hafnium lead carbide MAX phase, +1.5% (0001) biaxial strain, out-of-plane dimension fixed; N12; density of states within about 0.2 eV of the Fermi level 0.376 states/eV per atom; energy relative to the unstrained cell 7.684 meV/atom; mean in-plane stress, positive in tension 4.908 GPa